Calculated properties

Calculations on the reaction Mo(N(CH3)2)4(g) + 4 HI(g) → Mo(s) + 2 CH3NCH2(g) + 4 CH3I(g) + 2 NH3(g) with RPBE//rev-vdW-DF2 (remark: this method missed its lab check, putting depositions too far uphill) yield an electronic energy of reaction of -1.36 eV, a free energy of reaction, ΔG_r, at 200 °C and a partial pressure of 1 bar for each gas of -3.65 eV, a free energy of reaction, ΔG_r, at 300 °C and a partial pressure of 1 bar for each gas of -4.15 eV and a free energy of reaction, ΔG_r, at 400 °C and a partial pressure of 1 bar for each gas of -4.64 eV.
With optB88-vdW//rev-vdW-DF2, we obtain for the reaction Ru(CH2CHCH2)2(cod)(g) + 3/2 CH3OH(g) → Ru(s) + 14/3 CH3CHCH2(g) + 3/2 CO(g) (cod: 1,5-cyclooctadiene) (remark: this method missed its lab check, putting depositions too far uphill) an electronic energy of reaction of 0.80 eV, a free energy of reaction, ΔG_r, at 200 °C and a partial pressure of 1 bar for each gas of -3.14 eV, a free energy of reaction, ΔG_r, at 300 °C and a partial pressure of 1 bar for each gas of -3.89 eV and a free energy of reaction, ΔG_r, at 400 °C and a partial pressure of 1 bar for each gas of -4.63 eV.
With RPBE//rev-vdW-DF2, we obtain for the reaction Rh(EtCp)(cod)(g) + 15 (CH3)2NNH2(g) → Rh(s) + 15 CH3NCH2(g) + 15 HCN(g) + 51/2 H2(g) (cod: 1,5-cyclooctadiene) (remark: this method missed its lab check, putting depositions too far uphill) an electronic energy of reaction of 21.75 eV, a free energy of reaction, ΔG_r, at 200 °C and a partial pressure of 1 bar for each gas of -13.35 eV, a free energy of reaction, ΔG_r, at 300 °C and a partial pressure of 1 bar for each gas of -19.12 eV and a free energy of reaction, ΔG_r, at 400 °C and a partial pressure of 1 bar for each gas of -24.97 eV.